First-principles data

formula; space group; system; method; remark; result
HgP2; P4_32_12; substitutional germanium impurity at the phosphorus site (Ge_P), Wyck. 8b, frac. coords. 0.19 0.71 0.43; r2SCAN with HSE06 band edges; -; "(0/1−) acceptor level above the valence band 0.45 eV; (0/1−) acceptor level below the conduction band 1.37 eV"
KBaYSi2O7; P2_1/c; oxygen-site vacancy (V_O), site multiplicity 4, Wyckoff letter e, coordinates 0.18 0.7 0.76; DFT-HSE06; further charges may be stable; "(2+/0) transition level above the valence band 2.81 eV; (2+/0) transition level below the conduction band 3.68 eV"
KTaP2O6(P2O7); P2_12_12_1; potassium self-interstitial (K_i); r2SCAN with HSE06 band edges; further charges may be stable; "(1+/0) donor level above the valence band 4.06 eV; (1+/0) donor level below the conduction band 1.37 eV"
SrS2; I4/mcm; N on S's site; DFT-HSE06; -; "(1+/0) donor level above the valence band 0.46 eV; (1+/0) donor level below the conduction band 1.89 eV; (0/1−) acceptor level above the valence band 1.10 eV; (0/1−) acceptor level below the conduction band 1.25 eV"
ordered Cd0.5Zn0.5Te; P-4m2; substitutional terbium impurity at the cadmium site (Tb_Cd); DFT-HSE06; 4f levels left out; "(1+/0) donor level above the valence band 1.80 eV; (1+/0) donor level below the conduction band 0.01 eV"
RbLiHfS3; Cmcm; substitutional niobium impurity at the hafnium site (Nb_Hf); DFT-HSE06; -; "(1+/0) donor level above the valence band 1.32 eV; (1+/0) donor level below the conduction band 1.20 eV; (0/1−) acceptor level above the valence band 1.81 eV; (0/1−) acceptor level below the conduction band 0.70 eV"
skutterudite IrAs3; -; substitutional tin impurity at the arsenic site (Sn_As); DD-RSH-CAM; -; "(0/1−) acceptor level above the valence band 0.00 eV; (0/1−) acceptor level below the conduction band 0.51 eV"
CH10AlFN2O6P2; Cmcm; hydrogen-site vacancy (V_H), 8f site, fractional coordinates 0, 0.52, 0.63; r2SCAN+rVV10 with HSE06 band edges; -; "(1+/0) donor level above the valence band 1.26 eV; (1+/0) donor level below the conduction band 6.08 eV; (0/1−) acceptor level above the valence band 4.04 eV; (0/1−) acceptor level below the conduction band 3.30 eV"
SrC2O2N2; R3c; nitrogen-site vacancy (V_N), Wyck. 18b, frac. coords. 0.04 0.13 0.38; r2SCAN with HSE06 band edges; -; "(1+/0) donor level above the valence band 2.93 eV; (1+/0) donor level below the conduction band 2.45 eV; (0/1−) acceptor level above the valence band 4.25 eV; (0/1−) acceptor level below the conduction band 1.13 eV"
cubic Dy2O3; -; substitutional phosphorus impurity at the dysprosium site (P_Dy), Wyckoff position 24d at (0.28, 0, 0.25); DFT-HSE06; "further charges may be stable; 4f levels left out"; "(2+/0) transition level above the valence band 3.76 eV; (2+/0) transition level below the conduction band 1.73 eV"
zinc-blende ZnSe; F-43m; Zn vacancy; DFT-r2SCAN; the host may rearrange around v_Zn(+1); (1+/0) donor level above the valence band -0.33 eV
marcasite-type FeP2; Pnnm; Fe vacancy; r2SCAN with HSE06 band edges; further charges may be stable; "(2+/1+) double donor level above the valence band 0.50 eV; (2+/1+) double donor level below the conduction band 1.07 eV; (1+/0) donor level above the valence band 0.67 eV; (1+/0) donor level below the conduction band 0.90 eV"